crystal & symmetry & case & method & remark & formation energy [eV] \\
\hline
trigonal VHfNbC$_{3}$ & P3m1 & neutral vacant hafnium site (Va$_\text{Hf}$), 24-atom cell, from the pure elements & HSE06 hybrid DFT & doubtful: it includes the strain energy of another functional's geometry & 7.14 \\